At the PBE level, the (001) surface of θ-Al2O3 in C2/m (16.4 Å film) shows an electron affinity χ of 3.97 eV. When Al2O3 (phase not stated) is measured, the electron affinity is 1 eV.

According to RPBE, the (10-10) surface of Mg3Cd3S3Te2Se in P31m (6.5 Å film) has a calculated minimum direct energy gap of 2.397 eV.

At the LDA level, CuAu-ordered Ga2SbAs shows a volume of 25.0 Å³ per atom.

At the PBE+D3(BJ) level, a 2D sheet of Ga1 In1 S1 Se1 in P6_3mc (2 ML) shows an avg. NN distance r_NN of 2.513 Å, a thickness t measured between outermost atomic centres of 13.16 Å and an avg. interlayer spacing of 8.113 Å.